PBE+D3 predicts that SiGe₂N₄ (P2₁/m, monoclinic) (+2.25% shear strain between [001] and [010]) has an electron band mass of 0.36 m₀. DFT (PBEsol) predicts that CoNiCu (C2, monoclinic) (-1.5% biaxial strain in the (010) plane) has a cell length a of 4.215 Å, a lattice constant b of 7.521 Å, a c of 4.209 Å, a crystallographic density Dx of 9.547 g cm⁻³, a mean nearest-neighbour (NN) spacing of 2.423 Å and a shortest bond length from Co to its first coordination sphere of 2.403 Å. hybrid DFT (HSE06) predicts that a freestanding sheet of vanadium(IV) sulfide (+2% biaxial strain in its plane) has an electron affinity χ of 6.12 eV. HSE06+D3(BJ) predicts that In₄PAs₃ (P4̄3m, cubic) has a calculated band gap Eg of 0.66 eV.